Q: What does r²SCAN give for alpha-VAgO3?
A: The density is 4.76 g/cm³, the energy above competing phases is 5 meV/atom and the cohesive energy is 5.06 eV/atom.
As measured, VAgO3 (orthorhombic) has a density of 5200 kg/m³, or 5.2 g/cm³.

Q: What does r²SCAN give for monoclinic Hf2Y3N4 (space group C2/m)?
A: The density is 8.34 g/cm³, the energy above competing phases is 46 meV/atom, the cohesive energy is 6.66 eV/atom and the states at Fermi level is 0.27 per eV per atom.

Task: estimate the r2SCAN+rVV10 result for Sr19Ga9N9 (space group C2/m).
Answer: density 4.37 g/cm³, energy above competing phases 63 meV/atom, cohesive energy 3.55 eV/atom and states at Fermi level 0.19 per eV per atom

Q: What does HSEsol give for triclinic Zn16Si16Sb31N (space group P1) (NM calculation)?
A: The density is 5.22 g/cm³.